Ru(acac)2(CO)2 adsorbed on Ru(10-15) precovered with 5.9 NH per nm², 1.69 nm² cell, acac: acetylacetonate by optB88-vdW//rev-vdW-DF2 (remark: the same calculation in rev-vdW-DF2 missed its lab check on clean surfaces; the search may have missed a lower arrangement of the layer) -> adsorption energy ΔE_ads (exothermic negative) -2.38 eV
(CH3)3CNH2 adsorbed on Mo(110) precovered with 10.7 O per nm², 1.12 nm² cell by optB88-vdW//rev-vdW-DF2 (remark: the same calculation in rev-vdW-DF2 missed its lab check on clean surfaces; the layer has a lower arrangement that the search missed) -> adsorption energy ΔE_ads (exothermic negative) -1.56 eV